Simulation summary

At the r2SCAN level, Lu2Sc3S6 (C2/m) shows a colour CIELAB (L*) of 40, a colour CIELAB (a*) of 25, a colour CIELAB (b*) of 1 and a colour CIELAB (C*) of 26.
According to r2SCAN, Zn6Au5Pd (Cmmm) has a colour CIELAB (L*) of 86, a colour CIELAB (a*) of 10, a colour CIELAB (b*) of 13 and a colour CIELAB (C*) of 17.
According to r2SCAN, ScIrGa2 (Cmcm) has a colour CIELAB (L*) of 77, a colour CIELAB (a*) of 6, a colour CIELAB (b*) of 5 and a colour CIELAB (C*) of 8.
According to r2SCAN, Al3PdIrNiZr3 (P-6) has a colour CIELAB (L*) of 80, a colour CIELAB (a*) of -5, a colour CIELAB (b*) of 6 and a colour CIELAB (C*) of 7.
At the r2SCAN+rVV10 level, Ga3Se4 (P-43m) shows a colour CIELAB (L*) of 44, a colour CIELAB (a*) of -3, a colour CIELAB (b*) of -19 and a colour CIELAB (C*) of 19.
At the r2SCAN level, Zn6Sc5Y (Immm) shows a colour CIELAB (L*) of 75, a colour CIELAB (a*) of 1, a colour CIELAB (b*) of 2 and a colour CIELAB (C*) of 3.
According to r2SCAN, vanadium(II) sulfide (P-6m2) has a colour CIELAB (L*) of 76, a colour CIELAB (a*) of 2, a colour CIELAB (b*) of -5 and a colour CIELAB (C*) of 5.
At the r2SCAN level, Zn5Pt6Hf (Cmmm) shows a colour CIELAB (L*) of 77, a colour CIELAB (a*) of 0.00, a colour CIELAB (b*) of 0.00 and a colour CIELAB (C*) of 1.